Computed values

When pyrite-type magnesium peroxide is calculated with vdW-DF-C09 (remark: doubtful), the harmonic mean of the directional hole effective masses is 3.464 m0.

We ran DFT (PBEsol) on ScInAl2N4 [P4/mmm] (remark: doubtful) and found that its harmonic mean of the directional hole effective masses is 0.556 m0.